First-principles data

Q: What does r2SCAN+rVV10 shifted to the HSE06 gap give for C10H20O2 (P21)?
A: The direct absorption onset at α = 1 μm⁻¹ is 7.22 eV, the calculated absorption edge offset above Eg is 0.01 eV, the direct absorption onset at α = 10 μm⁻¹ is 8.20 eV, the coefficient of direct absorption for 589 nm light is 0.00 per μm and the ideal solar conversion efficiency of a 0.5 micron thick PV cell without phonon-assisted absorption is 0.0 %.

Q: What does r2SCAN+rVV10 shifted to the HSE06 gap give for C18H26Cl2N2 (P-1)?
A: The direct absorption onset at α = 1 μm⁻¹ is 3.48 eV, the calculated absorption edge offset above Eg is 0.12 eV, the direct absorption onset at α = 10 μm⁻¹ is 4.39 eV, the coefficient of direct absorption for 589 nm light is 0.00 per μm and the ideal solar conversion efficiency of a 0.5 micron thick PV cell without phonon-assisted absorption is 1.3 %.

Q: What does r2SCAN shifted to the HSE06 gap give for Ag1 As1 O8 S2 (R-3)?
A: The direct absorption onset at α = 1 μm⁻¹ is 5.12 eV, the calculated absorption edge offset above Eg is 0.22 eV, the direct absorption onset at α = 10 μm⁻¹ is 5.19 eV, the coefficient of direct absorption for 589 nm light is 0.00 per μm and the ideal solar conversion efficiency of a 0.5 micron thick PV cell without phonon-assisted absorption is 0.0 %.

Q: What does r2SCAN shifted to the HSE06 gap give for α-Al2S3 (P61)?
A: The direct absorption onset at α = 1 μm⁻¹ is 4.56 eV, the calculated absorption edge offset above Eg is 0.46 eV, the direct absorption onset at α = 10 μm⁻¹ is 5.19 eV, the coefficient of direct absorption for 589 nm light is 0.00 per μm and the ideal solar conversion efficiency of a 0.5 micron thick PV cell without phonon-assisted absorption is 0.0 %.

Q: What does r2SCAN+rVV10 shifted to the HSE06 gap give for Cl8 Hg2 Na1 Tl1 (P-1)?
A: The direct absorption onset at α = 1 μm⁻¹ is 3.17 eV, the calculated absorption edge offset above Eg is 0.33 eV, the direct absorption onset at α = 10 μm⁻¹ is 3.47 eV, the coefficient of direct absorption for 589 nm light is 0.00 per μm and the ideal solar conversion efficiency of a 0.5 micron thick PV cell without phonon-assisted absorption is 2.7 %.

Task: estimate the r2SCAN shifted to the HSE06 gap result for Li2SeO4·H2O (P21).
Answer: direct absorption onset at α = 1 μm⁻¹ 7.00 eV, calculated absorption edge offset above Eg 0.60 eV, direct absorption onset at α = 10 μm⁻¹ 7.37 eV, coefficient of direct absorption for 589 nm light 0.00 per μm and ideal solar conversion efficiency of a 0.5 micron thick PV cell without phonon-assisted absorption 0.0 %

Task: estimate the r2SCAN+rVV10 shifted to the HSE06 gap result for C2H6N2O (P212121).
Answer: direct absorption onset at α = 1 μm⁻¹ 6.92 eV, calculated absorption edge offset above Eg 0.29 eV, direct absorption onset at α = 10 μm⁻¹ 7.16 eV, coefficient of direct absorption for 589 nm light 0.00 per μm and ideal solar conversion efficiency of a 0.5 micron thick PV cell without phonon-assisted absorption 0.0 %

Q: What does r2SCAN shifted to the HSE06 gap give for Bi1 Ga1 O6 Te1 (P-31c)?
A: The direct absorption onset at α = 1 μm⁻¹ is 3.97 eV, the calculated absorption edge offset above Eg is 0.44 eV, the direct absorption onset at α = 10 μm⁻¹ is 4.29 eV, the coefficient of direct absorption for 589 nm light is 0.00 per μm and the ideal solar conversion efficiency of a 0.5 micron thick PV cell without phonon-assisted absorption is 0.0 %.